When rhombohedral SrSiF in R-3m is calculated with r²SCAN, the field gradient Vzz (Sr) is 0.61 ×10²¹ V/m², the field gradient's asymmetry (Sr) is 0.00, the quadrupole coupling size (Sr) is 4.51 MHz, the highest NQR line (Sr) is 0.751 MHz, the field gradient Vzz (Si) is -3.29 ×10²¹ V/m² and the field gradient's asymmetry (Si) is 0.00.